DFT results

r2SCAN run on Cu2Mg11S12 (No. 164) finished: cell volume per atom = 17.4 Å^3/atom
r2SCAN run on Zr9O10 (Cm) finished: cell volume per atom = 12.5 Å^3/atom